[MACE-MPA-0 (machine-learned potential)] collinsite (Ca2MgH4P2O10), -1% (001) biaxial strain: strain-induced change in total energy = 1.090 meV atom⁻¹, direction-averaged in-plane stress σip (positive for tension) = -1.750 GPa
[rigid-ion Morse (force field)] Ba1 O6 Sr1 Ti2 in Fm-3m, +0.5% (110) biaxial strain: strain-induced change in total energy = 0.670 meV atom⁻¹, direction-averaged in-plane stress σip (positive for tension) = 1.713 GPa
[DFT-PBEsol] Mg1 O10 Sn4 Zn1 in Amm2, +1% (001) biaxial strain: strain-induced change in total energy = 1.829 meV atom⁻¹, direction-averaged in-plane stress σip (positive for tension) = 2.457 GPa
[PET-OMat-S (machine-learned potential)] Cu1 P2 Si1 in I-42d, (001) biaxial strain, ε∥ = +2.4%, ε⊥ = 0: strain-induced change in total energy = 12.02 meV atom⁻¹, direction-averaged in-plane stress σip (positive for tension) = 4.226 GPa
[CHGNet 0.3.0 (machine-learned potential)] ordered Mo0.75W0.25Si2 in Immm, +1% (010) biaxial strain: strain-induced change in total energy = 1.335 meV atom⁻¹, direction-averaged in-plane stress σip (positive for tension) = 1.669 GPa
[DFT-r2SCAN] Ba2 O6 Sn1 Ti1 in P4/mmm, under uniaxial strain of -1.2% in the [001] direction: strain-induced change in total energy = 1.694 meV atom⁻¹, σ (uniaxial, tension positive) = -3.130 GPa
[SevenNet-l3i5 (machine-learned potential)] InAl2N3 in Cm, +2% biaxial strain in the (010) plane: strain-induced change in total energy = 9.877 meV atom⁻¹, direction-averaged in-plane stress σip (positive for tension) = 6.345 GPa
[revPBE] orthorhombic perovskite KNbO3, -1.5% (100) biaxial strain (remark: doubtful: it includes the strain energy of another functional's geometry): strain-induced change in total energy = 20.23 meV atom⁻¹
[MACE-MPA-0 (machine-learned potential)] Al5 Ta3 in Pmmm, +1.2% (010) biaxial strain: strain-induced change in total energy = 3.017 meV atom⁻¹, direction-averaged in-plane stress σip (positive for tension) = 2.396 GPa
[DFT-PBEsol] Ag1 As1 Ca1 in P6_3/mmc, under uniaxial strain of +1% in the [11-20] direction: strain-induced change in total energy = 0.510 meV atom⁻¹, σ (uniaxial, tension positive) = 0.931 GPa
[PET-OMAD-S (machine-learned potential)] F1 H2 La1 in P6/mmm, under uniaxial strain of +2% in the [11-20] direction: strain-induced change in total energy = 1.464 meV atom⁻¹, σ (uniaxial, tension positive) = 1.409 GPa
[DFT (LDA)] Al2 N1 P1 in R3m, under uniaxial strain of -0.5% in the [1-100] direction: strain-induced change in total energy = 0.123 meV atom⁻¹, σ (uniaxial, tension positive) = -0.520 GPa